{"compound": "non-crystalline InGaZnO4", "system": "O atom (bonded to 2 Ga and 1 Zn; 2.88 Å from the defect) at an O vacancy (charge 0; the missing O was bonded to 2 Ga and 1 Zn; nearest metals Ga at 2.3 Å, Zn at 2.7 Å, Ga at 3.1 Å, Ga at 3.2 Å and Zn at 3.5 Å)", "method": "LAK on r²SCAN geometries", "remark": "such values missed their lab check; a learned potential made the glass; includes a lasting rearrangement of the glass", "¹⁷O quadrupole coupling constant (C_Q) [MHz]": 5.08}
{"compound": "α-quartz SiO2", "space_group": "P3_221, No. 154", "system": "N dopant on an O site complexed with a P dopant on a Si site (NO–PSi), charge +1, spin 1/2, about C1 symmetry, nucleus: O with 1 P at 1.53 Å and 1 Si at 1.68 Å, 2.67 Å from the atom with the most spin", "method": "PBEsol on HSE06 geometries", "isotropic hyperfine interaction with the oxygen-17 nucleus [MHz]": 1.85, "¹⁷O anisotropic HFCC A_aniso (A∥ = A_iso + 2A_aniso) [MHz]": -1.58, "oxygen-17 quadrupole coupling constant (QCC) [MHz]": -7.04, "integrated spin magnetization in the atom's Voronoi volume [electrons]": 0.006}